Computed values

Q: What does DFT (PBEsol) give for PtPdSi (P4/nmm)?
A: The V/N is 14.8 Å³ per atom.